Computed values

Within PBEsol+DMFT, Pd2NiSn (P4/mmm) is found to have a computed bandgap of 0.0 eV.
a tetragonal LaAuZn₂Ge(100) slab (I4mm, no. 107) (t_film = 4.2 Å) was studied in r2SCAN meta-GGA, where its average DOS within approximately ±0.2 eV of the Fermi level equals 0.707 states/eV per atom.